Calculated properties

formula  symmetry  case  functional  remark  result
monoclinic HfO₂  P2₁/c, No. 14  pair made of an In atom occupying a Hf lattice site and an Y atom occupying a Hf lattice site, charge -1, spin 1/2, about C1 symmetry, nucleus: O with 3 Hf at 2.06 to 2.13 Å, 2.54 Å from the atom with the most spin  PBEsol on HSE06 geometries  this charge is never the stable one  ¹⁷O Fermi contact term -10.2 MHz; ¹⁷O anisotropic HFCC A_aniso (A∥ = A_iso + 2A_aniso) -17.3 MHz; ¹⁷O NQCC -1.52 MHz; spin density integrated over the atom's Voronoi cell 0.110 electrons
cubic Y₂O₃  -  pair made of an Al atom occupying an Y lattice site and interstitial O, charge +1, spin 1/2, on the Y site with 6 O at a mean 2.28 Å, about C1 symmetry, nucleus: O with 4 Y at 2.23 to 2.33 Å, 2.78 Å from the atom with the most spin  DD-PBE0 on HSE06 geometries  this charge is never the stable one  ¹⁷O Fermi contact term -6.62 MHz; ¹⁷O anisotropic HFCC A_aniso (A∥ = A_iso + 2A_aniso) -6.54 MHz; ¹⁷O NQCC 0.62 MHz; spin density integrated over the atom's Voronoi cell 0.035 electrons
baddeleyite (ZrO₂)  -  Y atom occupying a Zr lattice site, charge +1, spin 1, about C1 symmetry, nucleus: O with 2 Zr at 2.17 to 2.20 Å and 1 Y at 2.37 Å, with the most spin  r2SCAN on HSE06 geometries  a lower, rearranged state exists; in a test radical the isotropic part was over 25% off the all-electron value  ¹⁷O Fermi contact term -41.5 MHz; ¹⁷O anisotropic HFCC A_aniso (A∥ = A_iso + 2A_aniso) -53.7 MHz
tetragonal SrTiO3  I4/mcm  Re on Ti's site, charge +1, spin 1, about C1 symmetry, nucleus: O with 1 Re at 1.94 Å, 1 Ti at 2.02 Å and 2 Sr at 2.69 to 2.79 Å, 1.94 Å from the atom with the most spin  r2SCAN on HSE06 geometries  some of the distortion may be the host's own; in a test radical the isotropic part was over 25% off the all-electron value  ¹⁷O Fermi contact term -3.09 MHz; ¹⁷O anisotropic HFCC A_aniso (A∥ = A_iso + 2A_aniso) -4.88 MHz
α-quartz SiO₂  -  pair made of a C atom occupying a Si lattice site and an interstitial Na atom, charge 0, spin 1/2, about C1 symmetry, nucleus: O with 1 C at 1.32 Å and 1 Si at 1.61 Å, 1.32 Å from the atom with the most spin  r2SCAN on HSE06 geometries  in a test radical the isotropic part was over 25% off the all-electron value  ¹⁷O Fermi contact term -93.2 MHz; ¹⁷O anisotropic HFCC A_aniso (A∥ = A_iso + 2A_aniso) -14.6 MHz
ordered Hf₀.₅Zr₀.₅O₂  Pc, No. 7  pair made of a N atom occupying an O lattice site and a Ti atom occupying a Hf lattice site, polar orthorhombic phase, Hf and Zr in alternate (001) planes, charge 0, spin 1/2, on the O site with 2 Hf and 1 Zr at a mean 2.11 Å, about C1 symmetry, nucleus: O with 1 Hf at 2.10 Å, 2 Zr at 2.10 to 2.23 Å and 1 Ti at 2.32 Å, 2.69 Å from the atom with the most spin  r2SCAN on HSE06 geometries  this charge is never the stable one; in a test radical the isotropic part was over 25% off the all-electron value  ¹⁷O Fermi contact term -20.5 MHz; ¹⁷O anisotropic HFCC A_aniso (A∥ = A_iso + 2A_aniso) -6.58 MHz
monoclinic Ga₂O₃  -  Au atom occupying a Ga lattice site, charge -1, spin 1/2, on the Ga site with 6 O at a mean 2.00 Å, about C1 symmetry, nucleus: O with 2 Ga at 1.81 to 1.91 Å and 1 Au at 2.15 Å, 2.15 Å from the atom with the most spin  r2SCAN on HSE06 geometries  in a test radical the isotropic part was over 25% off the all-electron value  ¹⁷O Fermi contact term -73.1 MHz; ¹⁷O anisotropic HFCC A_aniso (A∥ = A_iso + 2A_aniso) -22.0 MHz
alpha-Al₂O₃  -  pair made of a C atom occupying an Al lattice site and a Mg atom occupying an Al lattice site, charge +3, spin 3/2, about C1 symmetry, nucleus: O with 3 Al at 1.87 to 2.01 Å, 2.75 Å from the atom with the most spin  DD-PBE0 on HSE06 geometries  the ground state is unsure  ¹⁷O Fermi contact term -20.6 MHz; ¹⁷O anisotropic HFCC A_aniso (A∥ = A_iso + 2A_aniso) -39.2 MHz; ¹⁷O NQCC -12.0 MHz; spin density integrated over the atom's Voronoi cell 0.761 electrons